DFT results

crystal	case	theory	remark	result	measured
A15 Cr$_{3}$Si(110) grown on orthorhombic YF$_{3}$(010)	-	r2SCAN+rVV10	this method failed a lab check: work of separation	work of separation W$_{sep}$ 1.18 J m-2	-
tetragonal AgInSe$_{2}$(103) grown on tetragonal AgGaSe$_{2}$(103)	-	r2SCAN+rVV10	-	ideal work of separation 1.22 J m-2; shortest cross-interface distance d$_{min}$ 2.40 angstrom; interface dipole barrier -0.44 eV	-
R-3m CaCN2(01-12) on P63mc GaN(11-20)	-	r2SCAN+rVV10	-	work of separation W$_{sep}$ 0.83 J m-2; shortest film–substrate distance 2.04 angstrom; potential step due to the interface dipole -0.85 eV	-
TaAl$_{3}$ in contact with CdZnTe$_{2}$(001)	-	r2SCAN	-	areal energy density of the interface 1.23 J m-2	-
InSe(0001) [P-6m2] with a bcc V(111) overlayer	-	r2SCAN+rVV10 with HSE06 band edges	this method failed a lab check: a barrier's change between two metals on one substrate	Φ$_{Bn}$ 0.65 eV; Φ$_{Bp}$ 0.45 eV	-
L10 NbIr(100) grown on bcc Nb(110)	-	r2SCAN+rVV10	-	work of separation W$_{sep}$ 5.17 J m-2; shortest film–substrate distance 2.59 angstrom; Φ(NbIr) − Φ(Nb) -0.17 eV	-
Ti impurity at the Pt site of the PtSi(001)/Si(001) heterointerface	0.84·10¹⁴ at./cm²	r2SCAN	an idealized interface; this method failed its lab check	energy change on moving from the main interface site to an interstitial site in the bulk of silicon 3.26 eV; energy on the Pt site in the third PtSi atomic layer relative to the main interface site 0.58 eV; energy difference ΔE when replacing Pt in the fourth PtSi atomic layer, measured from the main interface site 0.00 eV; energy for Pt-site substitution in the PtSi interior with respect to the main interfacial site 0.90 eV	-
interface between a-Ge$_{0.6}$Ga$_{0.4}$O$_{1.8}$ and 4H-SiC	-	r2SCAN	a learned potential made the glass	density of the dielectric 3.872 g/cm^3; high-frequency dielectric constant of the insulator 2.729	-
Au(111) coating on VN(110) (rock salt structure)	-	r2SCAN+rVV10	-	work of separation W$_{sep}$ 2.12 J m-2; work of adhesion (capped at twice the metal surface energy) 2.12 J m-2; wetting angle 43 deg; equilibrium interfacial distance d$_{0}$ 2.26 angstrom	-
δ-Ni$_{2}$Si(100) grown on tetragonal HfO$_{2}$(001)	-	r2SCAN+rVV10	this method failed a lab check: work of separation	work of separation W$_{sep}$ 1.58 J m-2	-
WN on 4H-SiC(0001)	-	r2SCAN with HSE06 band edges	this method failed its lab check	Φ$_{Bn}$ 1.30 eV; Φ$_{Bp}$ 1.84 eV	WN on SiC (4H): Schottky barrier for electrons 0.91 eV (n-type, before anneal)
P in place of Ge or Si at the interface of Ge on Si(111)	1.95×10¹⁴ per cm²	r2SCAN	-	energy with respect to the main interfacial site when replacing Ge in the germanium interior 0.33 eV	-
amorphous Al1O1.29N0.14 on InP	-	r2SCAN with hybrid band edges	a learned potential made the glass; this method failed its lab check	electron barrier height 2.608 eV; hole barrier height 2.542 eV	-
Tc/a-Al$_{2}$O$_{3}$ stack	-	r2SCAN	a learned potential made the glass; this method failed a lab check: effective work function on HfO₂	gate electrode EWF 4.171 eV	-
Pm-3m AuZn(110) on P21/m HfSe3(001)	-	r2SCAN+rVV10 with HSE06 band edges	this method failed a lab check: a barrier's change between two metals on one substrate	Φ$_{Bn}$ 0.20 eV; Φ$_{Bp}$ 0.62 eV	-
In$_{0.375}$Ga$_{0.625}$As$_{0.375}$Sb$_{0.625}$/Al$_{0.4375}$Ga$_{0.5625}$As$_{0.125}$Sb$_{0.875}$ heterostructure on a (001) InAs substrate	-	HSE06 + SOC	-	band offset CBM(Al$_{0.4375}$Ga$_{0.5625}$As$_{0.125}$Sb$_{0.875}$) − CBM(In$_{0.375}$Ga$_{0.625}$As$_{0.375}$Sb$_{0.625}$) 0.720 eV; band offset VBM(In$_{0.375}$Ga$_{0.625}$As$_{0.375}$Sb$_{0.625}$) − VBM(Al$_{0.4375}$Ga$_{0.5625}$As$_{0.125}$Sb$_{0.875}$) 0.084 eV; calculated band gap E$_{g}$ of In$_{0.375}$Ga$_{0.625}$As$_{0.375}$Sb$_{0.625}$ 0.310 eV; calculated band gap E$_{g}$ of Al$_{0.4375}$Ga$_{0.5625}$As$_{0.125}$Sb$_{0.875}$ 1.114 eV	-